Calculated properties

Q: What does r2SCAN+rVV10 give for the (111) surface of Cd30SnSe16S16 (Cm) (remark: may be polar)?
A: The specific surface energy is 0.53 J/m^2.